DFT results

When substitutional Pd on the Pt site (PdPt) (next to 6 Te) in mitrofanovite Pt3Te4 (8.33% Pd doping) is calculated with rev-vdW-DF2, the density of states within about 0.4 eV of the Fermi energy is 0.347 states/eV per atom.
We ran r²SCAN+rVV10 on rhombohedral Ni4BaO8 in R-3m (remark: doubtful: the cell's symmetry or starting geometry may have kept it from a lower structure) and found that its density of states within about 0.4 eV of the Fermi energy is 0.389 states/eV per atom, its DOS spin polarization near EF is 13.75 % and its maximum local spin moment is 1.647 μ_B.